ScCo2RuB2 [Cmmm] was studied in DFT-PBE, where its ΔHf equals -0.51 eV per atom. Within DFT-r2SCAN, ReF5 [I4/m] is found to have a net magnetic moment μ of 0.00 μB per atom. rhombohedral Al17Mo4S32 (aluminum molybdenum sulfide) [R3m] (compare: mixture) was studied in RPBE against the same mixture, where its RPBE reaction energy for formation from the competing phases equals 32 meV atom⁻¹. cubic platinum(II,IV) oxide [Pm-3n] was studied in DFT-r2SCAN, where its net magnetic moment μ equals 0.00 μB per atom. Within DFT-r2SCAN, trigonal lutetium oxysulfide [P-3m1] is found to have a ΔHf of -3.46 eV per atom. tetragonal Pb2ZnTiO5 (lead zinc titanium oxide) [I4mm] was studied in vdW-DF-cx, where its volume per atom equals 15.0 Å^3/atom. Sr2FeSbO6 [P21/c] was studied in r²SCAN+U, where its largest local moment equals 4.01 μ_B, its saturation magnetisation μ_0M_s equals 0.00 T and its energy by which FM order is favored over the best competing order equals -42 meV per magnetic atom. Within DFT-PBE, cubic Mg-Pd-Bi compound MgPd2Bi [Fm-3m] is found to have a density of 9.80 g/cm3, a ΔE vs. competing phases of 44 meV atom⁻¹, a cohesive energy of 3.34 eV per atom and a N(EF) of 0.32 per eV per atom.